Calculated properties

- low-density a-InGaZnO4 (ρ = 5.24 g/cm³), O atom (bonded to 1 In, 1 Ga and 1 Zn; 3.37 Å from the defect) at an O vacancy (charge 0; the missing O was bonded to 1 In and 3 Zn; nearest metals Zn at 1.8 Å, In at 1.9 Å, Zn at 2.3 Å and Zn at 2.7 Å): DFT (r2SCAN) (remark: such values missed their lab check; a learned potential made the glass) quadrupole coupling C_Q of ¹⁷O 5.41 MHz, field-gradient asymmetry η 0.29